Computed values

alpha-PbO2-type magnesium hydride
functional: vdW-DF3-opt2
electron effective mass m*: 0.52 m_0

CH4As2O in P-421m, at 3 GPa
functional: HSE06+D3(BJ)
calculated minimum direct energy gap: 1.655 eV
orientationally averaged effective hole mass (harmonic average): 1.167 m_0